Al3AgTi2 (space group R-3m), Sn_Al, substitution level 1/12 / r2SCAN+D3(BJ) (remark: doubtful: it includes the strain energy of another functional's geometry) / substitution energy 0.97 eV
Sr7Ba2 (space group P-31m), neutral H_i, 27 atoms per supercell / PBEsol (remark: doubtful) / total magnetic moment per cell 2.931 μB
Lu4YLaN6 (space group C2) / WC (remark: doubtful: it includes the strain energy of another functional's geometry) / ΔH_mix relative to LaY5N6 (C2/m) and LaLu5N6 (C2/m) 4.770 meV atom⁻¹
orthorhombic perovskite OsNaO3, (001) surface plane, d_slab = 10.6 Å / r2SCAN / E_surf 1.31 J/m^2
Pd2La2Ca (space group P4/mbm), (100) surface plane, d_slab = 11.9 Å / r2SCAN / density of states N(E) averaged over approximately E_F ± 0.2 eV 0.944 states/eV per atom
Gd2ZnO4 (space group C2/m), Li substituting for Zn, 1 in 4 / PBEsol / a-axis length 13.36 Å / b-axis length 3.595 Å / unit-cell edge length c 9.737 Å / ⟨d⟩ from the doped site to its 2 NNs 1.874 Å / change in cell volume per atom -0.803 %
Hf3BSe3 (space group P21/m), (010) surface plane, d_slab = 3.6 Å / HSE06 / computed smallest direct gap 0.151 eV
CuTiSb (space group I4/mmm) / PET-OMAD-S (machine-learned potential) / G_H 53.83 GPa / Hill-averaged Young's modulus 139.7 GPa / elastic stiffness coefficient c11 187.6 GPa / elastic stiffness coefficient c12 78.10 GPa / elastic stiffness coefficient c13 76.48 GPa / elastic stiffness coefficient c33 196.4 GPa
MgScGa (space group P63/mmc), (10-10) surface, 16.4 Å film / PBEsol / density of states N(E) averaged over approximately E_F ± 0.2 eV 0.679 states/eV per atom
La5GaAl2 (space group I4/mcm), Zn substituting for Al, 1 in 8 / r2SCAN / a-axis length 8.655 Å / unit-cell edge length c 12.75 Å / ⟨d⟩ from the doped site to its 9 NNs 3.229 Å / change in cell volume per atom -0.557 %
TlSbO3 (space group R-3), neutral Sb_i, 30 atoms per supercell / HSE06 / computed widest gap in the density of states around E_F 2.170 eV / computed occupied-unoccupied gap 0.000 eV
Cd2Cs2OSe2 (space group C2/m), (010) surface plane, d_slab = 8.7 Å / HSE06 / E_vac − E_VBM 4.84 eV
Cd8O2SeS5 (space group Pm) / r2SCAN / ΔH_f -0.87 eV per atom
La3Ba5S8 (space group R-3m), Br_S (next to 4 Ba and 2 La), substitution level 1/16 / r2SCAN / a-axis length 8.722 Å / unit-cell edge length c 21.71 Å / ⟨d⟩ from the doped site to its 6 NNs 3.219 Å / change in cell volume per atom 0.575 %
MgSiO3 post-perovskite (space group Cmcm), Mn_Si, substitution level 1/6 / HSE06 / computed widest gap in the density of states around E_F 3.856 eV / computed occupied-unoccupied gap 3.856 eV / total magnetic moment per cell 3 μB / largest local magnetic moment (spin contribution) 2.916 μB; vs measured: undoped MgSiO3 (enstatite, Pbca): band gap = 8.8 eV (300 K, normal-incidence specular reflectance)
Rh10CrV (space group Cm) / GAM / density of states N(E) averaged over approximately E_F ± 0.4 eV 1.251 states/eV per atom